First-principles data

compound	space group	functional	electron DOS effective mass [m_0]	conduction band effective density of states N_c at 300 K [per cm³]	energy difference between the first and second conduction bands [eV]	effective hole mass [m_0]	m_h* (DOS) [m_0]	effective density of states at the valence band edge at 300 K [per cm³]
Ca(N3)2 (calcium azide)	Fddd	DFT-r2SCAN	1.0	2.5e+19	0.54	5.0	13	1.2e+21
Ce3LiNa3S8	R-3m	DFT-r2SCAN	35	5.1e+21	0.00	1.9	4.2	2.2e+20